Q: What does DD-r²SCANH with spin-orbit coupling give for monoclinic Na3Tl(PO4)2 (C2/m)?
A: The calculated electronic band gap is 5.46 eV.

Q: What does r²SCAN give for K2CaPdF6 (R-3)?
A: The net magnetization is 0.00 μB per atom.

Q: What does r²SCAN+rVV10 give for orthorhombic vanadium bromide (VBr4) (Cmmm)?
A: The formation enthalpy is -0.93 eV/atom.

Task: estimate the r²SCAN+rVV10 result for tetragonal silver iron gallium telluride (AgFe2GaTe4) (I-42m).
Answer: net magnetization 0.00 μB per atom

Q: What does r²SCAN give for CeNi5Ge3 (Cmcm)?
A: The formation enthalpy is -0.50 eV/atom.

Q: What does r²SCAN give for cubic Ti-Nb compound TiNb3 (Fm-3m)?
A: The V/N is 17.8 Å3/atom.

Task: estimate the r²SCAN+D4 result for PIBr2 (Pnma).
Answer: formation enthalpy -0.29 eV/atom

Task: estimate the r²SCAN result for monoclinic CoMn2FeO6(OH)2 (Pm).
Answer: net magnetization 0.07 μB per atom

Task: estimate the HSE result for monoclinic zinc indium sulfide (ZnIn2S4) (Pc).
Answer: calculated electronic band gap 2.68 eV
Measurements on ZnIn2S4 (phase not stated) find a band gap of 2.6 eV (single crystal, photoelectric measurements).

Task: estimate the r²SCAN+U result for K2CuMnF6 (P4/mbm).
Answer: V/N 14.0 Å3/atom

Task: estimate the r²SCAN result for hexagonal thorium nickel silicide (ThNi2Si) (P63/mmc).
Answer: formation enthalpy -0.68 eV/atom

Task: estimate the r²SCAN result for tetragonal La3Ni2Si2B12 (I4/mmm).
Answer: density 5.37 g/cc, formation energy with respect to competing phases 20 meV/atom, cohesive energy 6.16 eV/atom and DOS at the Fermi level 0.22 per eV per atom